Computed values

Compound & Case & Theory & Remark & Lower limit of log10 of the uptake rate on bare Si over that on Si3N4 (600 °C) & Upper limit of log10 of the uptake rate on bare Si over that on Si3N4 (600 °C) \\
\hline
bare Si(100), with buckled dimers (p(2×2)) versus amorphous Si3N4 with 4.3 NH2 and 4.3 NH per nm² & initial uptake of methylsilane with no inhibitor, p_precursor = 10 Pa & transition-state theory on r²SCAN+rVV10 (no better than guessing on published processes) & this method missed its lab check on sticking probabilities; first steps on ideal surfaces, not a film's selectivity; one patch of a glass that a learned potential made; the limits are for a further step that takes 1 s or no time; the slab has a lower form; this approach missed its lab check on selectivity; uptake on bare Si may be too low & 7.9 & 9.0 \\